{"compound": "diamond cubic Si", "space_group": "Fd-3m", "system": "interstitial Au, net spin 1 μB at charge 0 and 0 μB at charge -1, in a metastable form at charge 0", "method": "HISS", "remark": "one charge is never the lowest (negative U); one vibration describes it poorly; such values missed their lab check", "Huang–Rhys factor for lattice relaxation after the charge-state change -1 → 0, evaluated in charge state 0": 55, "accepting-mode phonon energy ħΩ for charge state 0, along the 0/-1 configuration coordinate [meV]": 10, "accepting-mode phonon energy ħΩ for charge state -1, along the 0/-1 configuration coordinate [meV]": 12}
{"compound": "α-quartz SiO₂", "system": "substitutional boron on the silicon site, μ_tot(q = 0) = 1 μB, μ_tot(q = -1) = 0 μB", "method": "HISS", "remark": "one vibration describes it poorly; such values missed their lab check", "Huang–Rhys factor for lattice relaxation after the charge-state change -1 → 0, evaluated in charge state 0": 47, "accepting-mode phonon energy ħΩ for charge state 0, along the 0/-1 configuration coordinate [meV]": 28, "Huang–Rhys factor for lattice relaxation after the charge-state change 0 → -1, evaluated in charge state -1": 38, "accepting-mode phonon energy ħΩ for charge state -1, along the 0/-1 configuration coordinate [meV]": 68, "photoluminescence linewidth at 0 K for recombination of a conduction-band electron with the defect in charge state 0 [eV]": 0.61}
{"compound": "baddeleyite-type HfO₂", "system": "strontium–hydrogen complex (Sr_Hf–Hᵢ), μ_tot(q = -2) = 1 μB, μ_tot(q = -3) = 0 μB", "method": "hybrid DFT (HSE06)", "remark": "one charge is never the lowest (negative U); the pair isn't bound at some charges; one vibration describes it poorly; such values missed their lab check", "Huang–Rhys factor for lattice relaxation after the charge-state change -3 → -2, evaluated in charge state -2": 59, "accepting-mode phonon energy ħΩ for charge state -2, along the -2/-3 configuration coordinate [meV]": 24, "Huang–Rhys factor for lattice relaxation after the charge-state change -2 → -3, evaluated in charge state -3": 67, "accepting-mode phonon energy ħΩ for charge state -3, along the -2/-3 configuration coordinate [meV]": 31}